DFT results

DFT-r2SCAN predicts that a tetragonal MnFeCo2(210) slab in P4/mmm has a WF of 4.11 eV.
DFT-r2SCAN predicts that a tetragonal HfZr2Si4Se(001) slab in I-4m2 has a WF of 4.89 eV.
DFT-r2SCAN gives the (111) surface of Mo3Ir in Pm-3n a WF of 4.27 eV.
DFT-r2SCAN predicts that a tetragonal Ca2Zr4Ru3O2(001) slab in I4/mmm has a WF of 3.52 eV.
DFT-r2SCAN gives a hexagonal HoScRe3Os(21-30) slab in P6_3mc a WF of 3.72 eV.
DFT-r2SCAN predicts that the (113) surface of TaNb in Cmmm has a WF of 3.87 eV.
DFT-r2SCAN gives a monoclinic Y2ThNi2(20-1) slab in C2/m (NSP calculation) a WF of 2.82 eV.
DFT-r2SCAN gives a monoclinic Sc5Zr2Ta3Os10(201) slab in C2/m a WF of 4.41 eV.
DFT-r2SCAN gives the (211) surface of Co3RuAl4 in Im-3m (no spin) a WF of 4.58 eV.
DFT-r2SCAN predicts that the (111) surface of fluorite-type CuAl2 in Fm-3m has a WF of 4.43 eV.
DFT-r2SCAN predicts that the (001) surface of Pa2U2Hf5P10 in P-1 has a WF of 3.86 eV.
DFT-r2SCAN gives an orthorhombic Ta3WSi2(100) slab in Fmm2 a WF of 4.46 eV.
DFT-r2SCAN gives an orthorhombic K2Ir3Ge2As(010) slab in Cmcm a WF of 1.64 eV.
r2SCAN+rVV10 gives a rhombohedral In2BiTe(10-14) slab in R-3m a WF of 4.35 eV.
DFT-PBEsol predicts that a trigonal Co3Ir2Ga4Al2(01-12) slab in P-3m1 (NSP calculation) has a WF of 4.74 eV.
r2SCAN+rVV10 predicts that a rhombohedral Bi5Te4Se2Cl2(0001) slab in R-3m has a WF of 5.14 eV.